B-Ta2O5, substitutional Bi impurity at the Ta site (Bi_Ta)
functional: HSE06
remark: this charge state isn't settled
closest bismuth–oxygen distance, charge state +2: 1.97 Å
bismuth displacement from the lattice site in the +2 charge state: 0.27 Å